Computed values

At the r2SCAN meta-GGA level, AlZn3Ba2Ge4 in P-4m2, tetragonal shows a DOS at EF of 0.16 per eV per atom.
According to r2SCAN meta-GGA, Np2Mo3Si4 in P21/c has a DOS at EF of 0.55 per eV per atom.